[LAK] K2MnH6 [Fm-3m]: largest local magnetic moment (spin contribution) = 3.190 Bohr magnetons
[hybrid DFT (HSE06)] 1T-chromium ditelluride [P-3m1, trigonal], nanosheet, 2 layers thick: largest local magnetic moment (spin contribution) = 3.197 Bohr magnetons